rhombohedral Bi3CmRu4O14 (space group R-3m, #166) by r2SCAN => electrons per atom (filled shells, Cm 5f) 7.1, band centre from the Fermi level (filled shells, Cm 5f) -2.35 eV, electrons per atom (filled shells, Ru 4d) 5.9, band centre from the Fermi level (filled shells, Ru 4d) -3.52 eV, electrons per atom (filled shells, O 2p) 4.9, band centre from the Fermi level (filled shells, O 2p) -4.64 eV
tetragonal YbNi2B2C (space group I4/mmm, #139) by r2SCAN => electrons per atom (filled shells, Yb 5d) 1.8, electrons per atom (filled shells, Yb 4f) 13.6, band centre from the Fermi level (filled shells, Yb 4f) -0.38 eV, electrons per atom (filled shells, Ni 3d) 8.7, band centre from the Fermi level (filled shells, Ni 3d) -2.50 eV, electrons per atom (filled shells, B 2p) 2.6
tetragonal Sr2IrPd3As4 (space group P-4m2, #115) by r2SCAN => electrons per atom (filled shells, As 4p) 3.8, band centre from the Fermi level (filled shells, As 4p) -3.93 eV
tetragonal La3Nb2N5Se2 (space group I4/mmm, #139) by r2SCAN => electrons per atom (filled shells, N 2p) 4.0, band centre from the valence band top (filled shells, N 2p) -2.95 eV, electrons per atom (filled shells, Se 4p) 4.6, band centre from the valence band top (filled shells, Se 4p) -1.90 eV
monoclinic LiCoF4 (space group P2_1/c, #14) by r²SCAN+U => electrons per atom (filled shells, Co 3d) 6.6, band centre from the valence band top (filled shells, Co 3d) -4.16 eV, electrons per atom (filled shells, F 2p) 5.7, band centre from the valence band top (filled shells, F 2p) -2.09 eV
tetragonal MoAuAl2 (space group P4/mmm, #123) by r2SCAN => electrons per atom (filled shells, Mo 4d) 5.8, band centre from the Fermi level (filled shells, Mo 4d) -2.13 eV, electrons per atom (filled shells, Au 5d) 9.5, band centre from the Fermi level (filled shells, Au 5d) -6.04 eV, electrons per atom (filled shells, Al 3p) 2.2, band centre from the Fermi level (filled shells, Al 3p) -4.34 eV
monoclinic Pt4SnGe (space group C2/c, #15) by r2SCAN => electrons per atom (filled shells, Ge 4s) 1.4, band centre from the Fermi level (filled shells, Ge 4s) -10.54 eV, electrons per atom (filled shells, Ge 4p) 2.8, band centre from the Fermi level (filled shells, Ge 4p) -5.37 eV
monoclinic K2RhH2F8 (space group P2_1/c, #14) by r2SCAN => electrons per atom (filled shells, F 2p) 5.6, band centre from the valence band top (filled shells, F 2p) -3.61 eV
Sc4CSb2 (space group I4/mmm) by r2SCAN => electrons per atom (filled shells, Sb 5p) 4.0, band centre from the Fermi level (filled shells, Sb 5p) -3.40 eV
monoclinic Rb3Tl2Br5 (space group C2/m, #12) by r²SCAN+rVV10 => electrons per atom (filled shells, Rb 4p) 6.0, band centre from the valence band top (filled shells, Rb 4p) -9.56 eV, electrons per atom (filled shells, Tl 6s) 2.0, band centre from the valence band top (filled shells, Tl 6s) -3.40 eV, electrons per atom (filled shells, Tl 6p) 0.8, electrons per atom (filled shells, Br 4p) 5.6
tetragonal Rh5Pt4 (space group I4/mmm, #139) by r2SCAN => electrons per atom (filled shells, Rh 4d) 8.1, band centre from the Fermi level (filled shells, Rh 4d) -2.97 eV, electrons per atom (filled shells, Pt 5d) 8.9, band centre from the Fermi level (filled shells, Pt 5d) -3.76 eV
orthorhombic Co2RhSn3 (space group Cmmm, #65) by r2SCAN => electrons per atom (filled shells, Sn 5p) 2.7, band centre from the Fermi level (filled shells, Sn 5p) -3.71 eV
cubic K2CdPdF6 (space group Fm-3m, #225) by r2SCAN => electrons per atom (filled shells, K 3p) 6.0, band centre from the valence band top (filled shells, K 3p) -12.80 eV, electrons per atom (filled shells, Cd 4d) 9.9, band centre from the valence band top (filled shells, Cd 4d) -6.92 eV, electrons per atom (filled shells, Pd 4d) 8.3, band centre from the valence band top (filled shells, Pd 4d) -2.04 eV
rhombohedral KSn2P2 (space group R-3m, #166) by r²SCAN+rVV10 => electrons per atom (filled shells, K 3p) 6.0, band centre from the Fermi level (filled shells, K 3p) -14.45 eV, electrons per atom (filled shells, Sn 5s) 1.5, band centre from the Fermi level (filled shells, Sn 5s) -6.91 eV, electrons per atom (filled shells, Sn 5p) 2.3, electrons per atom (filled shells, P 3p) 3.9
tetragonal Cs3UI6 (space group P4_2/m, #84) by r²SCAN+U => electrons per atom (filled shells, Cs 5p) 6.0, band centre from the valence band top (filled shells, Cs 5p) -8.82 eV, electrons per atom (filled shells, U 6d) 1.9, electrons per atom (filled shells, U 5f) 3.2, band centre from the valence band top (filled shells, U 5f) -0.10 eV, electrons per atom (filled shells, I 5p) 5.5
hexagonal K2Ni12As7 (space group P-6, #174) by r2SCAN => electrons per atom (filled shells, As 4p) 3.9, band centre from the Fermi level (filled shells, As 4p) -4.62 eV